First-principles data

ordered Sn0.25Ge0.75Se, sheet by revTPSS (remark: doubtful: it includes the strain energy of another functional's geometry) → enthalpy of mixing from the two-dimensional end members GeSe and SnSe of the same structure type 9.660 meV/atom